the displacement of one H2O from [Pd(H2O)4]²⁺(aq) by SO4²⁻(aq) to form [Pd(SO4)(H2O)3](aq) (ligand, in any protonation state: sulfate) was studied in ωB97M-V/SMD//B3LYP-D4 with 12 explicit outer waters (remark: this method missed its lab check; the method's mean absolute error on like measurements is 1.8 log units; a structure keeps a stray imaginary mode), where its log10 of the association constant at 25 °C equals 7.4 and its standard Gibbs energy of reaction (Δ_rG°) at 25 °C equals -42.3 kJ/mol.
the ligand-exchange equilibrium [Pt(H2O)4]²⁺ + C2H7NO ⇌ [Pt(C2H7NO)(H2O)2]²⁺ + 2 H2O in water (ligand, in any protonation state: ethanolamine) was studied in ωB97M-V/C-PCM//B3LYP-D4 with no outer waters (remark: the same calculation in ωB97M-V/SMD missed its lab check), where its log10 of the association constant at 25 °C equals 22.4.
Within LC-ωPBE-D3(BJ)/SMD//B3LYP-D4 with no outer waters, the aqueous equilibrium [Ni(H2O)6]²⁺ + CH4N2O ⇌ [Ni(CH4N2O)(H2O)5]²⁺ + H2O (ligand, in any protonation state: urea) (remark: the same calculation in ωB97M-V/SMD missed its lab check; the method's mean absolute error on like measurements is 8.8 log units) is found to have a log10 of the association constant at 25 °C of 1.5.
Within r2SCAN-D4/SMD//B3LYP-D4 with no outer waters, [Fe(H2O)6]³⁺ + C2H3N3 ⇌ [Fe(C2H3N3)(H2O)5]³⁺ + H2O in water (ligand, in any protonation state: 1,2,4-triazole) (remark: the same calculation in ωB97M-V/SMD missed its lab check; the method's mean absolute error on like measurements is 8.8 log units) is found to have a log10 of the association constant at 25 °C of 1.8.
Within ωB97M-V/SMD//B3LYP-D4 with 12 explicit outer waters, the aqueous-phase ligand exchange [In(NO3)(H2O)5]²⁺ + NO3⁻ → [In(NO3)2(H2O)4]⁺ + H2O (ligand, in any protonation state: nitrate) (remark: this method missed its lab check; the method's mean absolute error on like measurements is 1.8 log units) is found to have a log10 of the association constant at 25 °C of 1.5 and a standard Gibbs energy of reaction (Δ_rG°) at 25 °C of -8.5 kJ/mol.
Within r2SCAN-D4/SMD//B3LYP-D4 with no outer waters, the aqueous equilibrium [Ni(H2O)6]²⁺ + C9H6NO⁻ ⇌ [Ni(C9H6NO)(H2O)4]⁺ + 2 H2O (ligand, in any protonation state: 8-hydroxyquinolinate) (remark: the same calculation in ωB97M-V/SMD missed its lab check; the method's mean absolute error on like measurements is 8.8 log units) is found to have a log10 of the association constant at 25 °C of 19.1.
Within ωB97M-V/C-PCM//B3LYP-D4 with no outer waters, [In(H2O)6]³⁺ + HS⁻ ⇌ [In(HS)(H2O)5]²⁺ + H2O in water (ligand, in any protonation state: sulfide) (remark: the same calculation in ωB97M-V/SMD missed its lab check) is found to have a log10 of the association constant at 25 °C of 25.6.
Within ωB97M-V/SMD//B3LYP-D4 with no outer waters, the reaction [Cu(H2O)4]⁺ + C2H8N2 ⇌ [Cu(C2H8N2)(H2O)]⁺ + 3 H2O in water (ligand, in any protonation state: ethylenediamine) (remark: this method missed its lab check; the method's mean absolute error on like measurements is 8.1 log units) is found to have a log10 of the association constant at 25 °C of 11.9 and a standard Gibbs energy of reaction (Δ_rG°) at 25 °C of -68.0 kJ/mol.
the aqueous-phase conversion of [Fe(H2O)6]³⁺ to [FeF(H2O)5]²⁺ by coordination of F⁻ and loss of H2O was studied in ωB97M-V/SMD//B3LYP-D4 with 12 explicit outer waters (remark: this method missed its lab check; the method's mean absolute error on like measurements is 1.8 log units), where its log10 of the association constant at 25 °C equals 3.0 and its standard Gibbs energy of reaction (Δ_rG°) at 25 °C equals -17.4 kJ/mol.
the aqueous-phase conversion of [Y(H2O)8]³⁺ to [YCl(H2O)7]²⁺ by coordination of Cl⁻ and loss of H2O was studied in ωB97M-V/C-PCM//B3LYP-D4 with no outer waters (remark: the same calculation in ωB97M-V/SMD missed its lab check), where its log10 of the association constant at 25 °C equals 7.0.
Within ωB97M-V/SMD//B3LYP-D4 with 12 explicit outer waters plus a DLPNO-CCSD(T) correction found without them, the aqueous equilibrium [Zn(H2O)6]²⁺ + C2H7NO ⇌ [Zn(C2H7NO)(H2O)4]²⁺ + 2 H2O (ligand, in any protonation state: ethanolamine) (remark: the same calculation in ωB97M-V/SMD missed its lab check; the method's mean absolute error on like measurements is 2.3 log units) is found to have a log10 of the association constant at 25 °C of 6.4.
Within ωB97M-V/SMD//B3LYP-D4 with 12 explicit outer waters, the aqueous-phase conversion of [SnF(H2O)5]³⁺ to [SnF2(H2O)4]²⁺ by coordination of F⁻ and loss of H2O (remark: this method missed its lab check; the method's mean absolute error on like measurements is 1.8 log units) is found to have a log10 of the association constant at 25 °C of 8.3 and a standard Gibbs energy of reaction (Δ_rG°) at 25 °C of -47.5 kJ/mol.